DFT results

titanium dioxide(B) (space group C2/m), conduction-band electrons by r2SCAN+SOC -> peak thermoelectric power factor per relaxation time at 300 K 9.2 ×10¹⁰ W/(m K² s), peak thermoelectric power factor per relaxation time at 600 K 22 ×10¹⁰ W/(m K² s), peak thermoelectric power factor per relaxation time at 900 K 29 ×10¹⁰ W/(m K² s)
natalyite (VNaSi₂O₆) by r2SCAN+U -> phonon free energy Fph(50 K) 89 meV/atom, phonon free energy Fph(100 K) 88 meV/atom, phonon free energy Fph(200 K) 82 meV/atom, phonon free energy Fph(298 K) 70 meV/atom, phonon free energy Fph(600 K) 2 meV/atom, phonon free energy Fph(1000 K) -141 meV/atom
BaCu2GeS4 (space group P3121) by r2SCAN meta-GGA -> wavenumber ν̃ of the most intense IR line 386 cm^-1, intensity of the strongest infrared line 314 km/mol, total integrated IR intensity 1783 km/mol, highest polar LO phonon frequency 401 cm^-1
BaLa2PtO5 (space group P4/mbm), at 600 K by r2SCAN meta-GGA -> cubic anharmonic force as a percentage of the harmonic force at classical thermal displacements 23, % of heat-carrying phonon scattering from 4ph processes 19, percent of lattice heat conduction due to interband phonon tunneling 37